DFT results

monoclinic ZrO<sub>2</sub>(-111) hydroxylated to 4.5 bridged OH groups/nm², surface Zr atom (bonded to 6 O, and to Br of the adsorbate; 1.5 Å below the adsorbate-free surface's top heavy atom; one of 2 alike) beside intact adsorbed HfBr4, coverage 0.75 per nm² by r2SCAN ΔSCF on r2SCAN+rVV10 geometries (remark: its lab check passed, but had no case like this; its calibration, in a metal, may not carry over; a bond of the surface opens; less sure for a transition metal in a compound) -> Zr 3d5/2 core-level binding energy (CLBE, from the surface's pre-adsorption vacuum level, aligned to one measured peak) 186.22 eV